Computed values

Crystal, Symmetry, Method, Remark, "Thermopower S (undoped, T = 300 K) [μV/K]", "Thermopower S (undoped, T = 600 K) [μV/K]", "Thermopower S (undoped, T = 900 K) [μV/K]"
ordered Hg0.5Cd0.5Te, R3m, r2SCAN with spin–orbit coupling, "The undoped crystal's own electrons and holes change the coefficient by 10 μV/K or more up to 10¹⁹ per cm³ at 300 K, up to 10¹⁹ at 600 K and up to 10²⁰ at 900 K, and the second set's often at heavier doping and lower temperature too. Those values, of which some even have their sign reversed, hang on the gap, and on giving electrons and holes the same relaxation time. r2SCAN can close a real gap. HSE06 gives these bands a gap of 0.32 eV", -69, -67, -64